| crystal | space group | case | theory | remark | engineering tensile strain at the peak stress [%] |
|---|---|---|---|---|---|
| FeAl | Pm-3m | stretched along [111], otherwise unconstrained | PBEsol | not checked against measurements; in r2SCAN an instability sets in before the peak | 25 |
| TiSi$_2$ | P6$_2$22 | C40-type, [2-1-10] tensile loading, transverse and shear stresses relaxed | RPBE | not checked against measurements | 15 |